Simulation summary

GaN (wurtzite), Ca content 16.7% and Ti content 16.7% of cation sites, (0001) film, +2% biaxial strain, one Ga32Ca8Ti8N48 SQS, single-domain by DFT (LDA) (remark: not checked against measurements) -> elastic constant C11 246 GPa, elastic constant C12 116 GPa, elastic constant C13 105 GPa, elastic constant C33 210 GPa, elastic constant C44 74 GPa
wurtzite-type Ga0.75Sc0.25N with charge-balanced vacancy concentrations of 2.08% on the cation sublattice and 2.08% on the N sublattice, no applied stress, one SQS realization with cell contents Ga35Sc12N47, uniformly poled (one domain) by DFT-r2SCAN (remark: not checked against measurements) -> elastic constant C11 270 GPa, elastic constant C12 125 GPa, elastic constant C13 101 GPa, elastic constant C33 253 GPa, elastic constant C44 73 GPa